Computed values

- orthorhombic Cu1 Mn2 Te4 Tl1 (Cmcm, no. 63): r2SCAN+rVV10 maximum local magnetic moment 4.24 μB, spontaneous magnetization 0.45 T, absolute value of the spin polarization at E_F 73 %, FM stabilisation energy against the most favourable competing order 16 meV per magnetic atom
- Co2FeGa (Fm-3m): DFT-PBE maximum local magnetic moment 2.77 μB, spontaneous magnetization 1.25 T, absolute value of the spin polarization at E_F 68 %, FM stabilisation energy against the most favourable competing order 141 meV per magnetic atom [experiment: saturation moment per atom = 1.29 μB (at 4.2 or 5 K)]